Simulation summary

r²SCAN gives RhTe (P21/c) a 4d-projected electron count per Rh site in the occupied bands of 8.3, an occupied Rh 4d band centre relative to EF of -2.77 eV, a 5s-projected electron count per Te site in the occupied bands of 1.8, an occupied Te 5s band centre relative to EF of -12.50 eV, a 5p-projected electron count per Te site in the occupied bands of 4.0 and an occupied Te 5p band centre relative to EF of -4.54 eV. r2SCAN+rVV10 gives Ba6BiSb2As (P21/c) a 5s-projected electron count per Sb site in the occupied bands of 1.8, an occupied Sb 5s band center relative to the valence band maximum of -7.54 eV, a 5p-projected electron count per Sb site in the occupied bands of 4.9, an occupied Sb 5p band center relative to the valence band maximum of -0.71 eV, a 4s-projected electron count per As site in the occupied bands of 1.8 and an occupied As 4s band center relative to the valence band maximum of -8.75 eV. r²SCAN gives Mg5TaPt6 (Cmmm) a 5d-projected electron count per Ta site in the occupied bands of 4.0, an occupied Ta 5d band centre relative to EF of -3.91 eV, a 5d-projected electron count per Pt site in the occupied bands of 9.3 and an occupied Pt 5d band centre relative to EF of -3.72 eV. r²SCAN gives Mg3IrPd2Ga3 (P-62m) a 4p-projected electron count per Ga site in the occupied bands of 2.6 and an occupied Ga 4p band centre relative to EF of -3.41 eV. r2SCAN+U+rVV10 predicts that Rb6MnCl8 (Fm-3m) has a 4p-projected electron count per Rb site in the occupied bands of 6.0, an occupied Rb 4p band center relative to the valence band maximum of -9.25 eV, a 3d-projected electron count per Mn site in the occupied bands of 5.2, an occupied Mn 3d band center relative to the valence band maximum of -2.44 eV, a 3p-projected electron count per Cl site in the occupied bands of 5.8 and an occupied Cl 3p band center relative to the valence band maximum of -1.53 eV. r2SCAN+U predicts that Mg4CoO5 (P-1) has a 3d-projected electron count per Co site in the occupied bands of 7.2, an occupied Co 3d band center relative to the valence band maximum of -2.44 eV, a 2p-projected electron count per O site in the occupied bands of 5.5 and an occupied O 2p band center relative to the valence band maximum of -2.79 eV. r²SCAN gives Ba6Sr2RhAu (Fm-3m) a 5p-projected electron count per Ba site in the occupied bands of 6.0, an occupied Ba 5p band centre relative to EF of -14.29 eV, a 4d-projected electron count per Rh site in the occupied bands of 9.1, an occupied Rh 4d band centre relative to EF of -1.83 eV, a 5d-projected electron count per Au site in the occupied bands of 9.9 and an occupied Au 5d band centre relative to EF of -4.70 eV. r2SCAN+rVV10 predicts that Cs2CoFeSe4 (Fddd) has a 4p-projected electron count per Se site in the occupied bands of 4.9 and an occupied Se 4p band center relative to the valence band maximum of -2.55 eV. r2SCAN+U gives α-Pu2O3 a 6d-projected electron count per Pu site in the occupied bands of 1.2, an occupied Pu 6d band center relative to the valence band maximum of -4.77 eV, a 5f-projected electron count per Pu site in the occupied bands of 5.2, an occupied Pu 5f band center relative to the valence band maximum of -0.96 eV, a 2p-projected electron count per O site in the occupied bands of 4.7 and an occupied O 2p band center relative to the valence band maximum of -4.37 eV. r²SCAN gives elpasolite Cs2NaBiF6 a 2p-projected electron count per F site in the occupied bands of 5.7 and an occupied F 2p band center relative to the valence band maximum of -2.44 eV. r2SCAN+rVV10 predicts that Pb2HgCrO6 (P-1) has a 6s-projected electron count per Pb site in the occupied bands of 1.8, an occupied Pb 6s band center relative to the valence band maximum of -5.34 eV, a 6p-projected electron count per Pb site in the occupied bands of 0.9, an occupied Pb 6p band center relative to the valence band maximum of -2.87 eV, a 5d-projected electron count per Hg site in the occupied bands of 9.7 and an occupied Hg 5d band center relative to the valence band maximum of -5.63 eV. r2SCAN+U predicts that Na4CuTeO6 (C2/c) has a 3d-projected electron count per Cu site in the occupied bands of 9.2, an occupied Cu 3d band center relative to the valence band maximum of -3.44 eV, a 5s-projected electron count per Te site in the occupied bands of 0.7, an occupied Te 5s band center relative to the valence band maximum of -9.26 eV, a 5p-projected electron count per Te site in the occupied bands of 1.3 and an occupied Te 5p band center relative to the valence band maximum of -5.20 eV. r²SCAN predicts that Ba2Pt4AgSb3 (P-4m2) has a 5p-projected electron count per Ba site in the occupied bands of 6.0, an occupied Ba 5p band centre relative to EF of -13.39 eV, a 5d-projected electron count per Pt site in the occupied bands of 9.2, an occupied Pt 5d band centre relative to EF of -3.14 eV, a 4d-projected electron count per Ag site in the occupied bands of 9.9 and an occupied Ag 4d band centre relative to EF of -4.56 eV. r²SCAN gives Y2AgGe (P21/m) a 4p-projected electron count per Ge site in the occupied bands of 3.4 and an occupied Ge 4p band centre relative to EF of -2.28 eV. r²SCAN gives La2RuGa6 (Fm-3m) a 4s-projected electron count per Ga site in the occupied bands of 1.1, an occupied Ga 4s band centre relative to EF of -6.12 eV, a 4p-projected electron count per Ga site in the occupied bands of 1.9 and an occupied Ga 4p band centre relative to EF of -2.91 eV. r²SCAN gives BaLaZn4 (Imm2) a 5p-projected electron count per Ba site in the occupied bands of 6.0, an occupied Ba 5p band centre relative to EF of -13.78 eV, a 5d-projected electron count per La site in the occupied bands of 3.0, an occupied La 5d band centre relative to EF of -1.69 eV, a 4f-projected electron count per La site in the occupied bands of 0.2 and an occupied La 4f band centre relative to EF of -1.01 eV.